DFT results

## RuSb [#62]
PBEsol results
remark: not checked against measurements
Fermi surface area summed over both spins: 25.9 Å⁻²
mean Fermi velocity: 3.22 ×10⁵ m/s
density of states at the Fermi level: 1.19 states/(eV atom)

## LuPt2Si2 [I4/mmm]
TASK results
remark: not checked against measurements; the lattice has imaginary phonons at 295 K in one or more functionals
Fermi surface area summed over both spins: 27.1 Å⁻²
mean Fermi velocity: 6.70 ×10⁵ m/s
density of states at the Fermi level: 0.473 states/(eV atom)

## S phase (Al₂CuMg)
HSE06 results
remark: not checked against measurements
Fermi surface area summed over both spins: 25.1 Å⁻²
mean Fermi velocity: 11.8 ×10⁵ m/s
density of states at the Fermi level: 0.237 states/(eV atom)

## Au₃Cd [#221]
RPBE results
remark: not checked against measurements
Fermi surface area summed over both spins: 33.6 Å⁻²
mean Fermi velocity: 12.9 ×10⁵ m/s
density of states at the Fermi level: 0.311 states/(eV atom)

## purple plague (AuAl₂) [#225]
r2SCAN results
remark: not checked against measurements
Fermi surface area summed over both spins: 30.0 Å⁻²
mean Fermi velocity: 12.4 ×10⁵ m/s
density of states at the Fermi level: 0.293 states/(eV atom)

## NiAs-type IrSn
LAK results
remark: not checked against measurements
Fermi surface area summed over both spins: 27.4 Å⁻²
mean Fermi velocity: 9.66 ×10⁵ m/s
density of states at the Fermi level: 0.360 states/(eV atom)

## YMgCu4 [F-43m]
PBEsol results
remark: not checked against measurements
Fermi surface area summed over both spins: 23.9 Å⁻²
mean Fermi velocity: 5.49 ×10⁵ m/s
density of states at the Fermi level: 0.423 states/(eV atom)

## D019 MoRh3 [P63/mmc]
LAK results
remark: not checked against measurements
Fermi surface area summed over both spins: 34.1 Å⁻²
mean Fermi velocity: 4.37 ×10⁵ m/s
density of states at the Fermi level: 0.843 states/(eV atom)

## L12 NbZn3 [Pm-3m]
TASK results
remark: not checked against measurements
Fermi surface area summed over both spins: 20.4 Å⁻²
mean Fermi velocity: 6.85 ×10⁵ m/s
density of states at the Fermi level: 0.305 states/(eV atom)

## CaCu5-type SrCu₅ [#191]
TASK results
remark: not checked against measurements
Fermi surface area summed over both spins: 27.6 Å⁻²
mean Fermi velocity: 8.19 ×10⁵ m/s
density of states at the Fermi level: 0.404 states/(eV atom)

## Mg₂Cu [#70], a shortest, b intermediate, c longest
TASK results
remark: not checked against measurements
Fermi surface area summed over both spins: 18.9 Å⁻²
mean Fermi velocity: 9.67 ×10⁵ m/s
density of states at the Fermi level: 0.237 states/(eV atom)

## SrAg₅ [#191]
LAK results
remark: not checked against measurements
Fermi surface area summed over both spins: 26.7 Å⁻²
mean Fermi velocity: 10.2 ×10⁵ m/s
density of states at the Fermi level: 0.371 states/(eV atom)

## breithauptite (NiSb) [P63/mmc]
RPBE results
remark: not checked against measurements
Fermi surface area summed over both spins: 31.4 Å⁻²
mean Fermi velocity: 7.30 ×10⁵ m/s
density of states at the Fermi level: 0.575 states/(eV atom)

## Li₂AuIn [#216]
r²SCAN + SOC results
remark: not checked against measurements
Fermi surface area summed over both spins: 30.4 Å⁻²
mean Fermi velocity: 11.2 ×10⁵ m/s
density of states at the Fermi level: 0.295 states/(eV atom)

## L21 Pd₂HfAl
r²SCAN + SOC results
remark: not checked against measurements; the lattice has imaginary phonons at 295 K in one or more functionals
Fermi surface area summed over both spins: 26.4 Å⁻²
mean Fermi velocity: 5.33 ×10⁵ m/s
density of states at the Fermi level: 0.540 states/(eV atom)

## Ta₂AlC MAX phase [#194]
r²SCAN + SOC results
remark: not checked against measurements
Fermi surface area summed over both spins: 21.4 Å⁻²
mean Fermi velocity: 6.80 ×10⁵ m/s
density of states at the Fermi level: 0.391 states/(eV atom)

## Li₂PdIn [#216]
r²SCAN + SOC results
remark: not checked against measurements
Fermi surface area summed over both spins: 33.7 Å⁻²
mean Fermi velocity: 9.87 ×10⁵ m/s
density of states at the Fermi level: 0.355 states/(eV atom)

## Al₅Mo [#167]
PBEsol results
remark: not checked against measurements
Fermi surface area summed over both spins: 14.3 Å⁻²
mean Fermi velocity: 6.63 ×10⁵ m/s
density of states at the Fermi level: 0.247 states/(eV atom)

## NbRh₃ [#194]
r²SCAN + SOC results
remark: not checked against measurements
Fermi surface area summed over both spins: 32.7 Å⁻²
mean Fermi velocity: 5.39 ×10⁵ m/s
density of states at the Fermi level: 0.590 states/(eV atom)

## NiAs-type CuSn
r²SCAN (VASP) results
remark: not checked against measurements
Fermi surface area summed over both spins: 32.7 Å⁻²
mean Fermi velocity: 12.7 ×10⁵ m/s
density of states at the Fermi level: 0.308 states/(eV atom)

## LuCd2 [P6/mmm]
RPBE results
remark: not checked against measurements; the lattice has imaginary phonons at 295 K in one or more functionals
Fermi surface area summed over both spins: 28.3 Å⁻²
mean Fermi velocity: 7.58 ×10⁵ m/s
density of states at the Fermi level: 0.623 states/(eV atom)

## Au2ScAl [Fm-3m]
HSE06 results
remark: not checked against measurements; the lattice has imaginary phonons at 295 K in one or more functionals
Fermi surface area summed over both spins: 28.5 Å⁻²
mean Fermi velocity: 9.34 ×10⁵ m/s
density of states at the Fermi level: 0.387 states/(eV atom)

## C49 HfSi₂ [#63]
r²SCAN + SOC results
remark: not checked against measurements
Fermi surface area summed over both spins: 13.6 Å⁻²
mean Fermi velocity: 6.91 ×10⁵ m/s
density of states at the Fermi level: 0.218 states/(eV atom)

## L12 Cu3Au [Pm-3m]
HSE06 results
remark: not checked against measurements
Fermi surface area summed over both spins: 32.2 Å⁻²
mean Fermi velocity: 13.0 ×10⁵ m/s
density of states at the Fermi level: 0.215 states/(eV atom)